First-principles data

hexagonal lanthanum oxide, Y–N complex (Y_La–N_O), charge 0, spin 1/2, on the O site with 6 La at a mean 2.73 Å, about Cs symmetry, nucleus: La with 6 O at 2.36 to 2.72 Å and 1 N at 2.71 Å, 2.71 Å from the atom with the most spin, mean of 2 alike by DD-PBE0 on HSE06 geometries (remark: the isotropic part lacks core polarization) -> isotropic hyperfine constant a_iso of ¹³⁹La 23.2 MHz, anisotropic HF constant b of ¹³⁹La (defined by A∥ = a + 2b) 14.5 MHz